First-principles data

[ωB97X-D3(BJ)] product complex for the gas-phase ligand-exchange reaction Ga(C2H5)F2 + Zn(C2H5)2 → Ga(C2H5)2F + Zn(C2H5)F, calculated as a singlet: Zn–F distance (bond formed in the reaction) = 1.96 Å, Zn–F Mayer BO (bond made in the reaction) = 0.39